Computed values

- InGaSbAs (P3m1, No. 156): GGA-PBE calculated density 5.303 g cm⁻³, mean nearest-neighbour (NN) spacing 2.639 Å, a 4.374 Å, c lattice constant 14.41 Å, average nearest-neighbor distance at the 4-coordinate Sb site 2.712 Å
- zinc blende SiGe (F-43m, No. 216), biaxially strained by +0.8% in the (110) plane: GFN1-xTB (tight binding) calculated energy gap 0.31 eV [experiment: Si0.5Ge0.5 (alloy, amorphous): optical gap = 1.43 eV (film, hydrogenated a-Si,Ge:H, about 50 at.% Ge, magnetron sputtered, Tauc plot)]
- SiSe2 (Ibam, No. 72), biaxially strained by +1.5% in the (100) plane: PBE+D3(BJ) E_strained − E_unstrained 1.954 meV atom⁻¹, average in-plane normal stress (+ tensile, − compressive) 0.824 GPa
- Pt3Ag5 (Pm, No. 6): EAM (force field) minimum optical phonon frequency ω_min at the Γ point (imaginary modes negative) 58.51 cm^-1